DFT results

gas-phase dissociation Mo(vtms)(CO)5⁺ → Mo(CO)5 + SiMe3(vinyl)⁺, vtms: vinyltrimethylsilane; ωB97M-V//ωB97X-D3(BJ) (remark: not checked against measurements; far from the other functionals); dissociation energy at 0 K: 3.05 eV
Si–N bond scission by aqueous HF/HCl in the SiN_x model cluster Si(NHSiH3)2(NH2)-NH2, 3 additional explicit water molecules, 1 M preassociated etchant, associative pathway; LC-ωPBE-D3(BJ)/SMD//B3LYP-D4 (remark: this method missed its lab check; ωB97M-V's Si-N barriers are far below those from measured etch rates); effective activation Gibbs energy at 25 °C (maximum rise above the lowest preceding minimum, reactants included): 58.8 kJ/mol; log10 of the Eyring rate constant per bond (s⁻¹) at 25 °C and 1 M preassociated etchant: 2.5